First-principles data

## Cu (space group Fm-3m), Co on Cu's site at the top of the slip by 1/6[11-2] on (111)
RPBE on r2SCAN geometries results
remark: not checked against measurements
segregation energy (on the site nearest the fault plane, negative if bound): 0.036 eV
segregation energy (on the lowest site near the fault, negative if bound): -0.003 eV

## H-covered Si0.5Ge0.5(100)-(2×1) in which both atoms of every dimer carry one H each, reaction Ge-H* + SiHCl3 → Ge-SiHCl2* + HCl, lateral cell area: 1.22 nm²
HSE06-D3(BJ)//r2SCAN+rVV10 results
remark: not checked against measurements; one random arrangement of the alloy; other bonds change too
reaction energy (from the separated reactants to the adsorbed products): 0.00 eV
reaction energy (from the separated reactants to the separated products): 0.20 eV
desorption energy of the gaseous product: 0.20 eV

## NbRhP (space group Pnma), r2SCAN-relaxed structure, b < a < c
r2SCAN with spin–orbit coupling results
product ρλ of resistivity and mean free path (constant mean free path, along a): 18.6 ×10⁻¹⁶ Ω m²
product ρλ of resistivity and mean free path (constant mean free path, along b): 14.0 ×10⁻¹⁶ Ω m²
product ρλ of resistivity and mean free path (constant mean free path, along c): 18.5 ×10⁻¹⁶ Ω m²
product ρλ of resistivity and mean free path (constant mean free path, from the conductivity's mean over directions): 16.7 ×10⁻¹⁶ Ω m²

## aqueous [Al(OH)2(H2O)3]⁺, trigonal bipyramidal, singlet
B3LYP-D4/C-PCM with no outer waters results
bond length from Al to hydroxide: 1.745 Å
shortest bond length from Al to water: 1.895 Å
longest bond length from Al to water: 1.976 Å

## (101)-oriented alpha-cristobalite SiO2 with 4.9 Q3 Si-OH surface sites per nm², band of the Si-O stretch of OH bonded to Mo and Si (mixed with the motion of the slab's own bonds; one mode per cell) at the reacting site after the step Mo(CO)6 → Mo(CO)5* + CO, lateral cell size 1.6 nm²
r2SCAN+rVV10 results
remark: the product may have lower forms
mean length of the stretching bonds: 1.651 Å
Cartesian force constant between the bond's two atoms (along the bond): 22.3 eV/Å²
share of the named motion in the band: 71 %

## normal spinel magnesium aluminate, Cr atom occupying a Mg lattice site
DD-RSH-CAM results
remark: this method missed its lab check on levels
zero phonon line (hole capture at charge 0): 4.78 eV
relaxation energy (hole capture at charge 0): 1.50 eV
mean phonon energy (hole capture at charge 0): 85 meV
lower bound on the Huang Rhys factor (hole capture at charge 0): 17.6
classical barrier to nonradiative capture (hole capture at charge 0): 1.80 eV
emission peak if radiative (hole capture at charge 0): 3.28 eV

## amorphous In-Ga-Zn-O (In:Ga:Zn = 1:1:2), Zn atom (bonded to 5 O; 3.28 Å from the defect) at an O vacancy holding one H (charge +1; as H on metal; the missing O was bonded to 2 In and 2 Zn; nearest metals Zn at 1.9 Å, In at 2.1 Å, In at 2.5 Å, Zn at 3.0 Å and Ga at 3.4 Å)
LAK on r2SCAN geometries results
remark: such values missed their lab check; a learned potential made the glass
quadrupole coupling C_Q of ⁶⁷Zn: -28.1 MHz

## gas-phase oxidative addition Ir(Me-amd)(CO)2 + H2 → IrH2(Me-amd)(CO)2, Me-amd: N,N'-dimethylacetamidinate
r2SCAN-D4//ωB97X-D3(BJ) results
remark: the same calculation in ωB97M-V missed its lab check on activation energies
activation enthalpy at 298 K (from separated reactants, singlet path): 72.2 kJ/mol

## rutile TiO2 (space group P42/mnm), vacancy of O, charge 0, spin 1, about C1 symmetry, nucleus: Ti with 6 O at 2.00 to 2.03 Å, with the most spin
HSE06 results
remark: hardly checked against measurements for such a metal; much of the isotropic part may be the PAW potential's error; the orbital term is left out, and may be large
principal ⁴⁷Ti hyperfine value (smallest in size): 5.45 MHz
principal ⁴⁷Ti hyperfine value (middle in size): 11.0 MHz
principal ⁴⁷Ti hyperfine value (largest in size): 28.3 MHz
core-polarization part of the isotropic ⁴⁷Ti hyperfine coupling: 24.1 MHz

## amorphous In-Ga oxide (In:Ga = 1:1), O atom (bonded to 3 In and 1 Ga at 1.88 to 2.47 Å), defect-free, quenched sample 3
r2SCAN results
remark: such values missed their lab check; a learned potential made the glass
quadrupole coupling C_Q of ¹⁷O: 3.94 MHz
field-gradient asymmetry η: 0.16

## initially bare wurtzite ZnO(10-10) after substituting 2 Br for each of 6.0 O per nm², removal of one surface atom as ZnBr2(g), lateral cell area of 1.34 nm²
rev-vdW-DF2//r2SCAN+rVV10 results
remark: not checked against measurements; an upper bound
removal energy (at the easiest site found, with any ligands taken from the surface): 1.01 eV

## threefold-coordinated Si atom with one dangling bond and three Si neighbours, near the interface between Al2O3 and Si(001), 0.9 Å into the Si from interface 1, the upper (001) face of Si against Al2O3, total charge +1, reaction: Si-H + H in a bond of the channel → bare Si + H2
r2SCAN results
remark: one path at one site in one model; an end point may not be fully relaxed; more than one step, with one saddle converged; the path dips below its start; the path dips below its end; only H's modes are counted; the same calculation in HSE06 missed its lab check
zero-point correction to the forward barrier (with hydrogen): -0.062 eV
zero-point correction to the forward barrier (with deuterium): -0.044 eV
zero-point correction to the reverse barrier (with hydrogen): -0.033 eV
zero-point correction to the reverse barrier (with deuterium): -0.023 eV
zero-point correction to the reaction energy (with hydrogen): -0.030 eV
zero-point correction to the reaction energy (with deuterium): -0.021 eV

## gas-phase electron-impact dissociative ionization e + SiF3(OCH2CF3) → SiF3⁺ + OCH2CF3 + 2e
PBE0-D3(BJ)//ωB97X-D3(BJ) results
remark: not checked against measurements
thermochemical threshold energy at 0 K: 14.32 eV

## W in place of one Si atom 5.1 Å below the Si-terminated C49-TiSi2(021) surface, axes a < c < b
RPBE on rescaled rev-vdW-DF2 geometries results
remark: the same calculation in rev-vdW-DF2 missed its lab check on pure metals; the real surface would probably be partly covered by its own adatoms
substitution energy (W taken from solid W, Si returned to solid Si): 2.48 eV

## Pca2₁ HfO2, (001)-oriented film, +1% biaxial strain
LDA results
remark: not checked against measurements
calculated band gap: 4.4 eV

## diamond-cubic Ge (space group Fd-3m), vacancy of Ge, at the measured lattice, charge -2, spin 1, about C3v symmetry, nucleus: Ge with 4 Ge at 2.45 to 2.51 Å, 2.51 Å from the atom with the most spin, mean of 6 alike
DD-PBE0 on HSE06 geometries results
remark: the ground state is unsure; probably depends on the cell's size; sensitive to the k-mesh
net spin on the atom (in its Voronoi cell): 0.052 electrons